Formula	System	Theory	Remark	Stable charge state at the a-Si3N4 VBM [e]	Stable defect charge for the Fermi level at the bottom of the conduction band of amorphous Si3N4 [e]
interstitial Si atom in the vicinity of the SiO2/Si3N4 interface	interface 1, 2.4 Å into a-Si3N4, bonds to 2 N + 1 O + 1 Si (q = +2) and to 2 N + 1 Si (q = -2)	HISS	one site in one model; shallow levels aren't counted; includes a wider rearrangement of the stack; the defect moves or rebonds away from this site; its depth differs with its charge	2	-2